{"formula": "magnesium orthotellurate (Mg₃TeO₆)", "sg": "R3, #146", "xc": "DFT-r2SCAN", "remark": "without LO-TO splitting", "ω_max(Γ) [cm-1]": 719}
{"formula": "magnesium hexafluorotitanate (MgTiF₆)", "sg": "Fm3̄m, #225", "xc": "DFT-r2SCAN", "remark": "without LO-TO splitting", "ω_max(Γ) [cm-1]": 681}
{"formula": "OsSnS", "sg": "Pmn2₁, #31", "xc": "DFT-PBEsol", "remark": "without LO-TO splitting", "ω_max(Γ) [cm-1]": 430}
{"formula": "tetragonal calcium metasilicate perovskite", "sg": "I4/mcm, #140", "xc": "DFT-r2SCAN", "remark": "without LO-TO splitting", "ω_max(Γ) [cm-1]": 916}
{"formula": "SrBi₂O₆Te", "sg": "Cmc2₁, #36", "xc": "DFT-r2SCAN", "remark": "without LO-TO splitting", "ω_max(Γ) [cm-1]": 707}
{"formula": "Ti₃Ca₂O₈", "sg": "C2/m, #12", "xc": "DFT-r2SCAN", "remark": "without LO-TO splitting", "ω_max(Γ) [cm-1]": 697}
{"formula": "PdBeLiBr₅", "sg": "P2₁/m, #11", "xc": "r2SCAN+rVV10", "remark": "without LO-TO splitting", "ω_max(Γ) [cm-1]": 561}
{"formula": "SnCa₃Se₄", "sg": "P4/mmm, #123", "xc": "r2SCAN+rVV10", "remark": "without LO-TO splitting", "ω_max(Γ) [cm-1]": 206}